With PBEsol, we obtain for the neutral Ge self-interstitial (Ge$_{i}$) in SnSi$_6$Ge$_7$ in Cm, monoclinic (42-atom supercell) a calculated E$_{LUMO}$ − E$_{HOMO}$ of 0.000 eV.